Computed values

Compound  Case  Functional  Remark  Result
Sc-doped rocksalt AlN with 27.1% of the cation sites substituted  stress-free, one quasi-random Al35Sc13N48 cell  DFT-LDA  -  unit-cell edge length a 4.146 Å
polar orthorhombic (Pca21) HfO2 with La on 6.25% of the cation sites and compensating vacancies on 1.56% of the O sites  stress-free, one quasi-random Hf30La2O63 cell  r2SCAN meta-GGA  not checked against measurements  unit-cell edge length a 5.281 Å; cell length b 5.057 Å; lattice constant c 5.106 Å